Computed values

crystal & symmetry & system & method & result \\
\hline
Ba$_{3}$CaIr$_{2}$O$_{8}$ & #164 & in the Ba$_{3}$CaCo$_{2}$O$_{8}$ lattice & r2SCAN & DOS near E$_{F}$ (about ±0.4 eV) 0.328 states/eV per atom \\
Zr$_{3}$HfO$_{8}$ & #25 & [100]–[010] shear strain: +3% & r2SCAN & theoretical minimum direct band gap 4.647 eV \\
TiVSi & #129 & - & LDA & atomic volume 13.8 Å^3/atom \\
europium disilicide & #141 & - & HISS & theoretical band-gap energy 0.00 eV \\